Computed values

formula, space group, functional, B_0 [GPa]
PdBi2, I4/mmm, r²SCAN, 52
rhombohedral copper scandium oxide, -, r2SCAN+U+rVV10, 151
monoclinic Pr₂OCl₃, C2/m, r2SCAN+rVV10, 40
SrPbNdCoTi2O9, P3c1, r2SCAN+rVV10, 202
γ-samarium metaborate, -, r²SCAN, 157
ZnGa2ON2, P3m1, r2SCAN+rVV10, 184
CdAlAsSe, P3m1, r²SCAN, 62
BiCu2O4, P2/m, r2SCAN+U, 48
cubic Zr₇MnCo₁₂CuSn₇, F-43m, GGA-PBEsol, 159
NaAlO2, I-42d, r²SCAN, 85
triclinic Na₂ZnPbSn₄, P1, r²SCAN, 36
monoclinic RbInP, C2/m, r2SCAN+rVV10, 32
TiPdPb, Fmm2, r²SCAN, 116
monoclinic Fe₃CoAs₄, Pm, r²SCAN, 94
orthorhombic BaLa₄O₆, Cmcm, r²SCAN, 107
triclinic GaSnVO₅, P-1, r2SCAN+U, 121